First-principles data

formula, space group, case, functional, remark, result
InAu2Sb, P-6m2, "(11-20) surface, 6.5 Å film", sX-LDA, -, E_vac − EF 4.79 eV
CaMg2Cu4, -, "(100) film, about 8 Å thick (on the ordered crystal's own axes), with Ag for the outermost Cu", r²SCAN, -, E_vac − EF 4.12 eV
Pt3NiPd8, "P1, triclinic", -, EAM (force field), -, arithmetic mean of the Voigt and Reuss shear moduli 57.12 GPa; Hill-averaged Young's modulus 157.0 GPa; Γ-point frequency of the computational cell's topmost phonon branch 218.2 1/cm; ν_VRH 0.374; aggregate compressional wave velocity VP 4.459 km/s; transverse acoustic velocity vT in polycrystalline form 1.999 km/s
Ga4CoRu2Sc, "R-3m, rhombohedral", -, GGA-PBEsol, -, V/N 13.9 Å^3/atom
magnesium boronitride (Mg3BN3), "P6_3/m, hexagonal", "(0001) surface plane, t_film = 8.9 Å", sX-LDA, -, IP 5.55 eV
Zn2Co5Mn, "I4/mmm, tetragonal", -, GGA-PBEsol, -, softest optical mode frequency at q = 0 (negative if unstable) 142.6 1/cm
kotulskite (PdTe), P63/mmc, "neutral Te-on-Pd antisite, 32-atom cell, Te-rich", optB88-vdW, doubtful: it includes the strain energy of another functional's geometry, ΔEf 1.95 eV
Cu2BeSiS4, "I-42m, tetragonal", "I incorporated on the S sublattice (IS), 1 out of 20", DFT-LDA, -, total magnetic moment per cell 0.997 Bohr magnetons; largest atomic spin magnetic moment 0.198 Bohr magnetons